alpha-V$_{2}$O$_{5}$ in #59
functional: DFT (r2SCAN)
unit cell dimension a: 3.550 Å
lattice parameter b: 11.59 Å
experiment: a = 11.52 Å (oP14, on the paper's own axes)

In$_{2}$GeTe$_{6}$ (010) surface in #15, 13.4 Å film
functional: DFT (r2SCAN)
surface energy per unit area: 0.28 J/m^2

CaPdAlSi$_{2}$ in #119
functional: SCAN+rVV10
density of electronic states g(E) within roughly 0.4 eV on either side of the Fermi level: 0.200 states/eV per atom

ZrAg$_{2}$ (100) surface in #139, 8.8 Å film
functional: r2SCAN+SOC
electron work function: 3.93 eV